Simulation summary

Calculations on monoclinic Y3Al4Sn2 in C2/m, #12 with DFT (r2SCAN) yield a DOS at EF of 0.34 per eV per atom.

With DFT (r2SCAN), we obtain for Mo12NiAl3 in Pmmm a DOS at EF of 0.50 per eV per atom.

With DFT (r2SCAN), we obtain for tetragonal Ni15AlSb4 in P4/mmm, #123 a DOS at EF of 0.65 per eV per atom.

Calculations on tetragonal Au2MnAl in P4/mmm, #123 with DFT (r2SCAN) yield a DOS at EF of 0.28 per eV per atom.

Calculations on monoclinic Ti4Ta2Si3C3 in C2/c, #15 with DFT (r2SCAN) yield a DOS at EF of 0.35 per eV per atom.

Calculations on orthorhombic TiNb5Co6 in Immm, #71 with DFT (r2SCAN) yield a DOS at EF of 0.47 per eV per atom.

With DFT (r2SCAN), we obtain for hexagonal Pd6Sb2Se in P-62m, #189 a DOS at EF of 0.65 per eV per atom.

Calculations on tetragonal TiCuIn2 in P4/mmm, #123 with DFT (r2SCAN) yield a DOS at EF of 0.41 per eV per atom.

Calculations on cubic ScCo4Sn in F-43m, #216 with DFT (r2SCAN) yield a DOS at EF of 0.94 per eV per atom.

With DFT (r2SCAN), we obtain for orthorhombic ScPt3In2 in Cmmm, #65 a DOS at EF of 0.27 per eV per atom.

With DFT (r2SCAN), we obtain for cubic LaAg2Sn in Fm-3m, #225 a DOS at EF of 0.43 per eV per atom.

With r2SCAN+U, we obtain for monoclinic MnV2(PO4)3 in C2/c, #15 a DOS at EF of 0.16 per eV per atom.

Calculations on orthorhombic HfNb2C3 in Immm, #71 with DFT (r2SCAN) yield a DOS at EF of 0.29 per eV per atom.

Calculations on monoclinic V2MoF8 in C2/m, #12 with r2SCAN+U yield a DOS at EF of 0.70 per eV per atom.

With DFT (r2SCAN), we obtain for orthorhombic Ti6Nb5Pt in Immm, #71 a DOS at EF of 1.45 per eV per atom.

With DFT (r2SCAN), we obtain for monoclinic SrIrO3 in C2/c, #15 a DOS at EF of 0.37 per eV per atom.